iron nickel boride (Fe7NiB4) [Amm2] / r²SCAN / total magnetic moment per atom 1.35 μ_B/atom
Ca-Mn-Ni compound CaMn2Ni [C2/m] / GGA-PBE / total magnetic moment per atom 0.00 μ_B/atom
Mn2ReCSn [P4/mmm], -0.5% isotropic strain within the (001) plane / GGA-PBE / total magnetic moment per atom 0.52 μ_B/atom
manganese fluoride (MnF2) [P42/mnm], in the NiF2 lattice / GGA-PBE (remark: doubtful: it relaxed to a cell whose proportions differ from the given one's by over 8%) / total magnetic moment per atom 0.00 μ_B/atom